{"formula": "tetragonal Ag₂CuAl₉", "sg": "P4/mmm, #123", "case": "neutral aluminum vacancy (VAl) (site 3 of 4), 24-atom simulation cell", "xc": "r²SCAN", "mean radial shift ⟨Δr⟩ of the defect's first neighbours (negative if inward) [angstrom]": -0.058, "largest host-atom relaxation distance [angstrom]": 0.227}
{"formula": "YSc2InN4", "sg": "I-4m2", "case": "Ge substituting for In, under -0.75% of biaxial strain in the (001) plane, 1 in 5", "xc": "SevenNet-0 (machine-learned potential)", "energy of substitution [eV]": 0.3}
{"formula": "hexagonal MoSiC₂", "sg": "P6₃mc, #186", "case": "neutral carbon vacancy (VC) (next to 3 Mo and 1 Si), 32-atom simulation cell", "xc": "PBE", "mean radial shift ⟨Δr⟩ of the defect's first neighbours (negative if inward) [angstrom]": 0.060, "largest host-atom relaxation distance [angstrom]": 0.588}
{"formula": "α-bismuth", "case": "(0001) face, 15.3 Å thin film", "measured": "Bi (R-3m): work function 4.4 eV (average of many determinations)", "xc": "PBE", "workfunction [eV]": 4.1}
{"formula": "trigonal TiTaNb₄N₆", "sg": "P3m1, #156", "xc": "PBE", "formation energy [eV atom⁻¹]": -1.2}
{"formula": "tetragonal trinickel silicide", "sg": "P4/mmm, #123", "case": "biaxially strained by +2% in the (001) plane", "xc": "MS2", "DOS within ~0.4 eV of EF [states/eV per atom]": 0.556}
{"formula": "Ga6PAs5", "sg": "P3m1", "case": "Si substituting for As (site 1 of 5), 5% Si", "xc": "HSE06", "remark": "doubtful", "total spin magnetic moment of the cell [Bohr magnetons]": 0.000, "largest on-site spin moment [Bohr magnetons]": 0.000}
{"formula": "orthorhombic Hf₃Ta₂C₅", "sg": "Immm, #71", "xc": "PBEsol", "length of lattice vector a [angstrom]": 3.204, "unit cell dimension b [angstrom]": 4.547, "unit cell dimension c [angstrom]": 16.08}
{"formula": "cubic Cu₄I₃Br", "sg": "P-43m, #215", "xc": "PET-MAD-S 1.6 (machine-learned potential)", "isotropic aggregate VS [km/s]": 1.586, "Debye temperature from elastic constants [K]": 179.3}
{"formula": "Hf3CN2", "sg": "P2/m", "case": "H substituting for N (site 1 of 3), 1 in 8", "xc": "PBEsol", "DOS within ~0.4 eV of EF [states/eV per atom]": 0.250}
{"formula": "orthorhombic IrPtGeSi", "sg": "Pmn2₁, #31", "xc": "r²SCAN", "atomic volume [Å³/atom]": 15}
{"formula": "orthorhombic Re3N (rhenium nitride)", "sg": "Amm2", "case": "tin-for-rhenium substitution (12-fold site), biaxial ε_∥ = +3% on (11-20), doping level 1/24", "xc": "PBEsol", "DOS within ~0.4 eV of EF [states/eV per atom]": 0.509}
{"formula": "monoclinic MgZn₃O₄", "sg": "Cm, #8", "case": "substitutional manganese impurity at the zinc site (MnZn) (site 1 of 3), -2.4% (11-20) epitaxial strain, dopant fraction 1/12", "xc": "PBEsol+U", "total spin magnetic moment of the cell [Bohr magnetons]": 5, "largest on-site spin moment [Bohr magnetons]": 4.530}
{"formula": "zincblende cadmium telluride", "sg": "F-43m, #216", "case": "(1 1 0) face, 11.7 Å thin film", "xc": "MACE-MPA-0 (machine-learned potential)", "surface energy [J/m2]": 0.2}
{"formula": "tetragonal SnSi₇", "sg": "I-42m, #121", "xc": "r²SCAN", "length of lattice vector a [angstrom]": 5.581, "unit cell dimension c [angstrom]": 11.12}
{"formula": "orthorhombic ZrPtSi₂", "sg": "Pmn2₁, #31", "case": "(1 0 0) face, 6.1 Å thin film", "xc": "WC", "DOS within ~0.2 eV of EF [states/eV per atom]": 0.500}